In₈RhLa₂ (space group P4/mmm) / r2SCAN / net magnetization 0.00 μ_B/atom
BiSrLi (space group P6₃/mmc) / r²SCAN+rVV10 / ρ_calc 5.76 g/cm3 / E_compound − E_competing phases 12 meV atom⁻¹ / E_coh 3.04 eV per atom
MgCa₂N₂ (space group Cmc2₁) / r²SCAN+rVV10 / highest piezoelectric coupling k² for thickness-longitudinal vibration 1.5 % / maximum longitudinal piezoelectric strain coefficient 5.5 pC/N / e33,max 0.55 C/m2 / largest thin-film transverse piezoelectric coefficient e31,f 0.55 C/m2 / g33,max 39.0 mV m/N / maximum energy harvesting figure of merit e31,f²/ε 1.9 GPa
TiBr₂F₂ (space group I4/mmm) / r²SCAN+D4 / volume per atom 22.9 A^3/atom
Sn₃SrSb₄ (space group Pm3̄m) / PBE / formation enthalpy -0.09 eV per atom
InHgMg (space group P4mm), wavelength: 300, thickness: 10 / PBEsol, from the optical spectrum / ħω_p (Drude) 7.81 eV
ZnLi₂GeTe₄ (space group I4̄) / evGW0 from PBE / Eg^dir (evGW₀) 2.44 eV
In₃AsSe₃ (space group P3m1) / HSE06 / calculated Eg^dir 0.08 eV